DFT results

Within PET-OMAD-S (machine-learned potential), GaIn5As2Sb4 [C2, no. 5] (biaxially strained by +1.5% in the (001) plane) is found to have an energy relative to the unstrained cell of 3.102 meV/atom and a mean in-plane stress, positive in tension of 1.040 GPa.
Cd4ZnS2Se3 [R3m, no. 160] (biaxially strained by -1% in the (0001) plane) was studied in Stillinger-Weber (force field), where its energy relative to the unstrained cell equals 2.136 meV/atom and its mean in-plane stress, positive in tension equals -1.355 GPa.
ordered Ge0.125Si0.875 [I-42m, no. 121] (biaxially strained by +3% in the (001) plane) was studied in revTPSS, where its energy relative to the unstrained cell equals 14.62 meV/atom and its mean in-plane stress, positive in tension equals 4.564 GPa.
Within SevenNet-l3i5+D3(BJ) (machine-learned potential), RhBiI6 [C2, no. 5] (uniaxial strain ε = -0.75% along [100]) is found to have an energy relative to the unstrained cell of 0.151 meV/atom and a uniaxial stress, positive in tension of -0.173 GPa.
Within HSEsol, NbP2 [C2/m, no. 12] (+1% biaxial (001) strain at constant perpendicular cell length) is found to have an energy relative to the unstrained cell of 4.218 meV/atom and a mean in-plane stress, positive in tension of 4.262 GPa.
Within rVV10, PtSnS3Se [Cm, no. 8] (uniaxial strain ε = +3% along [001]) is found to have an energy relative to the unstrained cell of 6.803 meV/atom and a uniaxial stress, positive in tension of 3.266 GPa.
delafossite InAgO2 (ε = +2% along [11-20], all other strain components zero) was studied in SOGGA, where its energy relative to the unstrained cell equals 2.789 meV/atom and its uniaxial stress, positive in tension equals 3.270 GPa.
Within PET-OMat-S (machine-learned potential), AlSb (uniaxial strain ε = -3% along [111]) is found to have an energy relative to the unstrained cell of 7.604 meV/atom and a uniaxial stress, positive in tension of -2.702 GPa.